Computed values

According to r2SCAN meta-GGA, Ag1 Ba1 Ga1 (P4/nmm) has a c-axis resistivity–mean free path product of 83.81 10⁻¹⁶ Ω m².
According to DFT (PBEsol), In1 Pd5 (P-6m2) (on the lattice of Ag5In) has a c-axis resistivity–mean free path product of 15.55 10⁻¹⁶ Ω m².
At the DFT (PBEsol) level, LaRu2Al2 (I4/mmm) shows a c-axis resistivity–mean free path product of 9.481 10⁻¹⁶ Ω m².
According to r2SCAN meta-GGA, iridium oxide (IrO2) (P4_2/mnm) (-3% uniaxial strain along [001]) has a c-axis resistivity–mean free path product of 17.43 10⁻¹⁶ Ω m², a strain-induced change in total energy of 15.31 meV/atom and a stress along the uniaxial loading direction (positive for tension) of -14.90 GPa.
At the r2SCAN meta-GGA level, Pt3Al (P-6m2) shows a c-axis resistivity–mean free path product of 17.91 10⁻¹⁶ Ω m².
At the r2SCAN meta-GGA level, Cu1 Li4 Si1 (P4/mmm) (on the lattice of Au4CuSi) shows a c-axis resistivity–mean free path product of 36.61 10⁻¹⁶ Ω m².
According to DFT (PBEsol), Ag1 Pd2 Sn1 (P4/mmm) (on the lattice of Au2AgSn) has a c-axis resistivity–mean free path product of 20.24 10⁻¹⁶ Ω m².
According to r2SCAN meta-GGA, AgNi2InSb (P3m1) has a c-axis resistivity–mean free path product of 25.06 10⁻¹⁶ Ω m².
According to DFT (PBEsol), Au3Al (P4/mmm) has a c-axis resistivity–mean free path product of 8.957 10⁻¹⁶ Ω m².
According to DFT (PBEsol), Cd2 Pt3 (P-3m1) has a c-axis resistivity–mean free path product of 14.69 10⁻¹⁶ Ω m².
At the r2SCAN meta-GGA level, Au2 Ba1 Ca1 Zn1 (I-4m2) shows a c-axis resistivity–mean free path product of 16.41 10⁻¹⁶ Ω m².
According to r2SCAN meta-GGA, Co1 Mo4 Si1 (I422) has a c-axis resistivity–mean free path product of 13.89 10⁻¹⁶ Ω m².